Computed values

| crystal | case | method | remark | core-level Ir 4f7/2 binding energy (from the Fermi level, calibrated to one measured line) [eV] | core-level Ir 4f7/2 binding-energy shift (relative to the substrate's own line) [eV] | initial-state part of the Ir 4f7/2 shift (relative to the substrate's own line) [eV] | final-state (screening) part of the Ir 4f7/2 shift (relative to the substrate's own line) [eV] |
|---|---|---|---|---|---|---|---|
| Ir(111) surface with a 1/4 ML (2×2) oxygen overlayer in fcc hollow sites | surface Ir atom (bonded to O and 9 Ir, and to C of the adsorbate; 1.0 Å below the adsorbate-free surface's top heavy atom) beside the adsorbed product of the step Ru(EtCp)2 → Ru(EtCp)* + EtCp*, coverage 0.98 per nm² | r2SCAN ΔSCF on r2SCAN+rVV10 geometries | its lab check passed, but had no case like this; the product may have lower forms | 60.77 | -0.04 | -0.15 | 0.11 |